RPBE gives the (001) facet of YPd$_2$Cu$_6$Au$_4$ (space group Immm) a RPBE E$_{ads}$(CO$_2$, molecular) of -0.68 eV.
r2SCAN+rVV10 predicts that HgZn$_2$Te$_3$ (space group Imm2) has a formation enthalpy of -0.41 eV/atom.
r²SCAN gives In$_2$Sn$_2$O$_7$ (space group Pnma) an average volume per atom of 12.2 Å³ per atom.
r²SCAN predicts that the (0001) facet of KTiO$_2$ (space group R$\bar{3}$m) has a work function φ of 2.66 eV.
RPA, on RPBE's structures predicts that the (100) facet of Fe$_7$Co (space group Im$\bar{3}$m) (sites: 1) has an E$_{ads}$(H) from the RPA of -0.17 eV, an E$_{ads}$(N) from the RPA of -0.77 eV and a RPA adsorption energy difference ΔE_H* − ΔE_N* of 0.60 eV.
r²SCAN gives CoNi$_4$Sb$_4$Te (space group Cmcm) a formation enthalpy of -0.18 eV/atom.
r²SCAN predicts that MgNiRhIn (space group F-43m) has a total magnetic moment per atom of 0.00 μB per atom.
r2SCAN+rVV10 predicts that CsRb$_2$VSe$_3$S (space group Pnma) has an incompressibility of 19 GPa.
r²SCAN predicts that Zn3SiAs2S2 (space group P-4m2) has a static dielectric constant for point-charge screening of 10.5.
r²SCAN predicts that the (001) facet of Ti$_4$Ge$_4$BiSb$_3$ (space group P4/nmm) (slab: large) has a ΔE_F* (r2SCAN) of -0.62 eV.
a search for surface states (r2SCAN) gives Cu$_2$BeSiSe$_4$ (space group I$\bar{4}$) (remark: a learned potential puts a cut that couldn't be used 0.06 J/m² lower) a theoretical part of the energy gap E$_g$ taken up by surface states of 1.52 eV, a theoretical intrusion of filled surface bands into the bulk gap of 0.19 eV and a theoretical band gap narrowing due to unoccupied surface states of 1.33 eV.
r2SCANh gives W(AsO3)(AsO4) (space group C2) (species: O2, start: crystal) a mass loss as O$_2$ in the first decomposition step of 3.6 %.
r²SCAN predicts that the (10$\bar{1}$0) facet of Tl$_3$VO$_4$ (space group P6$_3$) has a surface energy γ of 0.14 J/m^2.
r²SCAN predicts that RhAuZn (space group Pmma) has a total magnetic moment per atom of 0.00 μB per atom.
r2SCAN+rVV10 predicts that W$_2$SbTe$_3$ (space group Pmn2$_1$) has an average volume per atom of 24.9 Å³ per atom.
r²SCAN gives Os2Al3 (space group I4/mmm) an incompressibility of 220 GPa.